When Ba2Al3BS8 (Pm) is calculated with time-dependent r2SCAN, the main peak of electron energy loss by TDDFT is 21.3 eV.
We ran time-dependent r2SCAN on ScGaS3 (Cc) and found that its main peak of electron energy loss by TDDFT is 18.5 eV.
When OsTc7N4 (R3m) is calculated with time-dependent r2SCAN, the main peak of electron energy loss by TDDFT is 30.4 eV.